## tetragonal Rb2CrCl4 (rubidium tetrachlorochromate(II)) in I4/mmm, (100) facet, 5.0 Å film
r2SCAN+rVV10 results
E_vac − E_CBM: 3.55 eV

## monoclinic RbSnCl3 (rubidium tin trichloride) in P21/m, (100) facet, 11.0 Å film
r2SCAN meta-GGA results
E_vac − E_CBM: 2.53 eV

## (100)-oriented monoclinic Cu2Ge3O8 surface in C2/m, 9.6 Å film
HISS results
remark: not the ground state
E_vac − E_CBM: 4.17 eV

## AlPSiS in P3m1, sheet, 1 layer
HLE16 results
remark: doubtful
E_vac − E_CBM: 5.08 eV